DFT results

Within PBEsol, indium gallium telluride (InGaTe₂) (I222, #23) (+1% equibiaxial strain in (010)) is found to have a longest Te bond length in the first coordination shell of 2.822 Å and an ε⊥ (normal to the (010) plane) of -0.796 %.